We ran transition-state theory on rev-vdW-DF2//r2SCAN+rVV10 on thiophene adsorbed on methylated a-SiO2 slab modeling SiOCH, bearing 2.8 Si-CH3 groups and 1.4 OH groups per nm² (1.45 nm² cell) (remark: not checked against measurements; one patch of a glass that a learned potential made; the slab may have a lower form) and found that its kB T² d ln k_des/dT for molecular desorption at 250 °C is 0.40 eV, its base-10 logarithm of the rate constant for desorption of the intact molecule in s⁻¹ at 150 °C is 11.0, its base-10 logarithm of the rate constant for desorption of the intact molecule in s⁻¹ at 250 °C is 12.0, its base-10 logarithm of the rate constant for desorption of the intact molecule in s⁻¹ at 350 °C is 12.6 and its base-10 logarithm of the rate constant for desorption of the intact molecule in s⁻¹ at 450 °C is 13.0. When WCl5 adsorbed on amorphous Si3N4 with 4.3 NH2 and 4.3 NH per nm² (1.16 nm² cell) is calculated with transition-state theory on r2SCAN+rVV10 (remark: not checked against measurements; includes a surface proton's move; one patch of a glass that a learned potential made; the slab has a lower form), the kB T² d ln k_des/dT for molecular desorption at 250 °C is 2.19 eV, the log10 of the pre-exponential factor for molecular desorption in s⁻¹ at 250 °C is 18.9, the base-10 logarithm of the rate constant for desorption of the intact molecule in s⁻¹ at 150 °C is -7.3, the base-10 logarithm of the rate constant for desorption of the intact molecule in s⁻¹ at 250 °C is -2.3, the base-10 logarithm of the rate constant for desorption of the intact molecule in s⁻¹ at 350 °C is 1.1 and the base-10 logarithm of the rate constant for desorption of the intact molecule in s⁻¹ at 450 °C is 3.5.